DFT results

At the PBEsol ΔSCF on r2SCAN+rVV10 geometries level, a C atom (in C6H16HfN2O; bonded to 3 H and C; one of 2 alike) of the adsorbed product of the step O-Hf(NEtMe)3* + O → O-HfO(NEtMe)2* + NEtMe (earlier: Hf(NEtMe)4 binds at O-H and loses NEtMe as HNEtMe) on α-cristobalite SiO₂(101) surface with 4.9 single silanol groups per nm² (at a coverage of 0.61/nm²) (remark: not checked against measurements; the product may have lower forms) shows a C 1s BE shift referenced to C attached to 3 H and one C in TEMAHf vapor of 0.15 eV.